DFT results

In2AlP2As (P3m1), +1% biaxial strain in the (0001) plane, other dimensions held by PET-OMat-S (machine-learned potential) -> strain energy 2.385 meV atom⁻¹, half-trace of the in-plane stress tensor (compression negative) 1.455 GPa
gahnite (Al₂ZnO₄), uniaxial [110] strain of -2.25% by DFT-PBEsol -> strain energy 4.307 meV atom⁻¹, uniaxial stress (tension positive) -6.516 GPa
AlYF₆ (Fm3̄m), -3% (001) biaxial strain by DFT-r2SCAN -> strain energy 26.63 meV atom⁻¹, half-trace of the in-plane stress tensor (compression negative) -9.767 GPa
Ca₃SrS₄ (P4/mmm), uniaxial [110] strain of -1.5% by r²SCAN+D3(BJ) -> strain energy 2.382 meV atom⁻¹, uniaxial stress (tension positive) -2.194 GPa
HfSnPt2Se8 (P2/m), +2.4% uniaxial strain along [100] by MACE-MPA-0+D3(BJ) (machine-learned potential) -> strain energy 2.717 meV atom⁻¹, uniaxial stress (tension positive) 1.583 GPa
stannite ZnCu₂GeSe₄, uniaxial [100] strain of -1.2% by PET-MAD-S 1.6 (machine-learned potential) -> strain energy 0.462 meV atom⁻¹, uniaxial stress (tension positive) -0.542 GPa
Zr₃SeS₅ (R3), +1% (0001) biaxial strain by PET-OMAD-S+D3(BJ) (machine-learned potential) -> strain energy 1.981 meV atom⁻¹, half-trace of the in-plane stress tensor (compression negative) 1.496 GPa
Si₂GeSn (R3m), +1.6% (0001) biaxial strain by DFT-r2SCAN -> strain energy 6.027 meV atom⁻¹, half-trace of the in-plane stress tensor (compression negative) 2.532 GPa
Ge₇Si₃ (R3m), +1.6% (112̄0) biaxial strain by DFT-PBEsol -> strain energy 5.936 meV atom⁻¹, half-trace of the in-plane stress tensor (compression negative) 2.658 GPa
AgFr₂AsCl₆ (Fm3̄m), +1.2% (001) biaxial strain by DFT-r2SCAN -> strain energy 1.096 meV atom⁻¹, half-trace of the in-plane stress tensor (compression negative) 0.481 GPa
WZn₃N₄ (I4̄2m), -3% biaxial strain parallel to (100), zero out-of-plane strain by DFT-PBEsol (remark: doubtful: two programs disagree under PBEsol) -> strain energy 28.58 meV atom⁻¹
rhombohedral GeTe, +1.8% [112̄0]/[11̄00] shear strain by AM05 -> strain energy 1.112 meV atom⁻¹, shearing stress 0.753 GPa